First-principles data

- Cs2VAl2As4 (space group P4_2/mcm): r²SCAN+rVV10 formation energy -0.7 eV/atom
- Cs4SnSeCl4 (space group C2/m): r²SCAN+rVV10 formation energy -1.9 eV/atom
- LiCoAsO4 (space group I-42d): HSE formation energy -1.6 eV/atom
- BaGa4 (space group I4/mmm): r²SCAN formation energy -0.5 eV/atom